First-principles data

At the r2SCAN level, a Pd atom occupying a Zn lattice site (PdZn) in MgZn$_7$Se$_8$ (space group No. 216) (alloy with ordered site occupancy, 4b crystallographic site with 4 adjacent selenium atoms, 2.47 Å away on average) (remark: the spin is unsure) shows a number of unpaired electrons in the 0 charge state of 2, a number of unpaired electrons in the -1 charge state of 1, a m$_{loc}$(Pd), q = 0, PAW-sphere projection of 0.92 μB and a m$_{loc}$(Pd), q = -1, PAW-sphere projection of 0.60 μB.